Crystal & Symmetry & System & Method & Work function [eV] & measured \\
\hline
rutile VO$_2$ & P4$_2$/mnm & (100) facet, 11.3 Å film & DFT-LDA & 5.9 & VO2 (P21/c): work function = 4.81 eV \\
FeCo$_5$ & P-6m2 & (11-20) facet, 7.4 Å film & DFT (r2SCAN) & 4.4 & - \\
TaW & - & slab model of the (100) surface, about 8 Å thick, with Nb for the outermost Ta & DFT (PBEsol) & 4.0 & - \\
CoNi & Pmmn & (001) facet, 4.3 Å film & DFT (PBEsol) & 4.3 & - \\
1T-TiSe$_2$ & - & 2D sheet, 1 layer & r2SCAN+rVV10 & 5.4 & - \\
CuCrSe$_2$ & R3m & (11-20) facet, 5.5 Å film & DFT (PBEsol) & 5.0 & - \\
Ti$_2$CN & P4/mmm & (110) facet, 4.2 Å film & DFT (PBEsol) & 3.2 & - \\
In$_2$Ga$_3$P$_2$As$_3$ & Imm2 & (010) facet, 6.1 Å film & DFT-LDA & 5.0 & - \\